At the PBEsol+DMFT level, Rh2O3(II)-type diiron trioxide (ε$_{biax}$ = -2.25% in the (100) plane, all other strains zero) shows a largest screened d-shell local moment in the paramagnetic phase of 4.696 μ_B and a highest instantaneous on-site magnetic moment of the d electrons of 4.723 μ_B.
According to r²SCAN+rVV10, As$_{4}$GeSTe$_{6}$ in P$\bar{3}$m1 has a D$_{calc}$ of 6.040 g/cm³, a mean NN distance of 2.827 Å, a unit-cell parameter a of 4.016 Å, a lattice parameter c of 23.03 Å and an average nearest-neighbor distance at the 6-coordinate As site of 2.845 Å.
At the DFT (PBEsol) level, La4Y2Ge3Se3 in Cm shows a density of electronic states g(E) within roughly 0.4 eV on either side of the Fermi level of 0.404 states/eV per atom and a relative energy E$_{rel}$ (reference: C2/m ordering) of -3.720 meV atom⁻¹.
At the DFT (PBEsol) level, CoMn$_{3}$Sn$_{4}$ in P4/mmm shows a mean atomic volume of 16.7 Å^3/atom.
According to rev-vdW-DF2, F$_{6}$InSbV in P3 (spin spiral, turn angle 120°) has a magnetic moment per atom of 0.00 μB per atom.
At the EAM (force field) level, Fe$_{7}$Ni$_{5}$ in Pmm2 shows a Voigt–Reuss–Hill shear modulus of 38.45 GPa, a Hill-averaged Young's modulus of 105.6 GPa, a Poisson's ratio ν$_{H}$ in the Hill approximation of 0.373, a v$_{L}$ (polycrystal) of 4.773 km s⁻¹, an aggregate shear-wave velocity V$_{S}$ of 2.147 km s⁻¹ and a Debye temperature from elastic constants of 320.7 K.
According to DFT (PBEsol), InScZnO4 in R3m (+1% biaxial strain in the (0001) plane) has a mean atomic volume of 12.7 Å^3/atom.
At the DFT (PBEsol) level, Ni2CrTaO6 in R3 shows a mean atomic volume of 10.0 Å^3/atom.
According to DFT (r2SCAN), Y2Co4Si3P in P4mm (+1% uniaxial strain along [110]) has a mean atomic volume of 14.3 Å^3/atom.
At the DFT (PBEsol) level, H$_{2}$SiSr$_{3}$ in Cmcm (remark: doubtful: the gap is so narrow that the bands may be inverted) shows a hole conductivity effective mass (directional harmonic mean) of 0.330 m_e.
At the mBEEF level, AgScSe$_{2}$ in P$\bar{3}$m1 (+2.25% equibiaxial strain in (10$\bar{1}$0)) (remark: doubtful) shows a conduction-band effective mass of 0.99 m_e.
At the N12 level, Nb$_{2}$PdS$_{6}$ in C2/m (at 2 gigapascals) shows a calculated band gap of 0.00 eV.
At the SevenNet-0+D3(BJ) (machine-learned potential) level, silver tetrachlorogallate (AgGaCl$_{4}$) in P$\bar{1}$ shows a K$_{0}$ of 11 GPa.
At the HISS+SOC level, CuNb$_{16}$Pt in Cmmm (+2.4% equibiaxial strain in (010)) shows a density of electronic states g(E) within roughly 0.4 eV on either side of the Fermi level of 0.779 states/eV per atom.
At the DFT (LDA) level, C$_{6}$CrGe$_{3}$Ta$_{2}$ in P3m1 shows a magnetic moment per atom of 0.15 μB per atom.
According to DFT (PBEsol), AuGa$_{5}$La$_{3}$ in P$\bar{6}$2m has a formation energy of -0.65 eV atom⁻¹.
According to DSH, ordered Pb$_{2}$CdO$_{2}$Br$_{0.5}$Cl$_{1.5}$ in P1 (+0.75% equibiaxial strain in (010)) has a calculated band gap of 4.04 eV.
At the vdW-DF2 level, La$_{3}$N$_{3}$Ni$_{2}$P$_{2}$ in I4/mmm (remark: doubtful: it includes the strain energy of another functional's geometry) shows a formation energy of -1.24 eV atom⁻¹.
According to DFT (LDA), AlB$_{4}$Mn$_{3}$ in Pmmm (+2% equibiaxial strain in (001)) has a total energy per atom referenced to zero strain of 10.23 meV atom⁻¹ and a mean in-plane stress σ$_{∥}$ (positive = tensile) of 10.06 GPa.
At the rev-vdW-DF2 level, Re$_{3}$Se$_{4}$Te$_{2}$ in P3m1 (at 3 gigapascals) shows a density of electronic states g(E) within roughly 0.2 eV on either side of the Fermi level of 0.893 states/eV per atom.
According to SevenNet-l3i5 (machine-learned potential), Cu2CdSiS4 in Pmn21 (+0.75% biaxial strain in the (010) plane) has a total energy per atom referenced to zero strain of 0.767 meV atom⁻¹ and a mean in-plane stress σ$_{∥}$ (positive = tensile) of 0.838 GPa.
At the DFT (PBEsol) level, CuInMg$_{2}$Se$_{4}$ in P1 (P1 configuration, 54% heteroatomic pairs) shows a formation energy of -0.77 eV atom⁻¹.
According to MS1, KNdSe$_{2}$ in R$\bar{3}$m (remark: not the ground state) has a magnetic moment per atom of 0.75 μB per atom.
According to PBEsol+DMFT, F$_{3}$InV in Pm$\bar{3}$m has a largest screened d-shell local moment in the paramagnetic phase of 2.950 μ_B and a highest instantaneous on-site magnetic moment of the d electrons of 2.990 μ_B.